First-principles data

double perovskite Sr₂CuWO₆ by r2SCAN and HSE06 => optical permittivity ε_opt 4.41, ε_ionic 18.3, refractive index n 2.10, birefringence Δn 0.109, reflectivity below the band gap 0.126, high-frequency polarizability α_∞ 15.8 Å³ per formula unit
Cu2Ti3O8 (C2/m) by r2SCAN and HSE06 => optical permittivity ε_opt 5.06, ε_ionic 33.4, refractive index n 2.25, birefringence Δn 0.274, reflectivity below the band gap 0.148, high-frequency polarizability α_∞ 19.4 Å³ per formula unit
monoclinic FeMoF₅ (No. 15) by r2SCAN+U and HSE06 (remark: has imaginary modes) => optical permittivity ε_opt 2.45, refractive index n 1.57, birefringence Δn 0.028, reflectivity below the band gap 0.049, high-frequency polarizability α_∞ 7.87 Å³ per formula unit, ω_LO,max 675 cm-1
Ba2BiNbO6 (C2/m) by HSE06 => optical permittivity ε_opt 5.10, refractive index n 2.26, birefringence Δn 0.015, reflectivity below the band gap 0.149, high-frequency polarizability α_∞ 21.7 Å³ per formula unit
cubic RbNiF3 (Pm-3m) by r2SCAN+U and HSE06 => optical permittivity ε_opt 2.42, ε_ionic 3.36, refractive index n 1.55, birefringence Δn 0.000, reflectivity below the band gap 0.047, high-frequency polarizability α_∞ 5.20 Å³ per formula unit
tetragonal La₂Pd₂O₅ (No. 84) by r²SCAN => optical permittivity ε_opt 6.57, ε_ionic 11.0, refractive index n 2.56, birefringence Δn 0.425, reflectivity below the band gap 0.193, high-frequency polarizability α_∞ 19.7 Å³ per formula unit
GdCl3 (P63/m) by r2SCAN and HSE06 => optical permittivity ε_opt 3.54, ε_ionic 5.65, refractive index n 1.88, birefringence Δn 0.083, reflectivity below the band gap 0.094, high-frequency polarizability α_∞ 10.8 Å³ per formula unit
tetragonal DyBi₂O₄I (No. 123) by HSE06 => optical permittivity ε_opt 5.68, refractive index n 2.38, birefringence Δn 0.180, reflectivity below the band gap 0.167, high-frequency polarizability α_∞ 21.5 Å³ per formula unit
Ba2Sc2O5 (C2/c) by HSE06 => optical permittivity ε_opt 3.50, refractive index n 1.87, birefringence Δn 0.074, reflectivity below the band gap 0.092, high-frequency polarizability α_∞ 17.2 Å³ per formula unit
orthorhombic Ba₂YCr₃O₇ (No. 47) by r2SCAN+U and HSE06 => optical permittivity ε_opt 5.66, ε_ionic 13.4, refractive index n 2.38, birefringence Δn 0.383, reflectivity below the band gap 0.166, high-frequency polarizability α_∞ 25.4 Å³ per formula unit
monoclinic CuCrV₄O₁₂ (No. 5) by r2SCAN+U and HSE06 => optical permittivity ε_opt 5.24, ε_ionic 4.64, refractive index n 2.29, birefringence Δn 0.153, reflectivity below the band gap 0.154, high-frequency polarizability α_∞ 32.9 Å³ per formula unit
rhombohedral SrZn(CO₃)₂ (No. 148) by r²SCAN => optical permittivity ε_opt 2.84, ε_ionic 8.58, refractive index n 1.69, birefringence Δn 0.193, reflectivity below the band gap 0.065, high-frequency polarizability α_∞ 10.5 Å³ per formula unit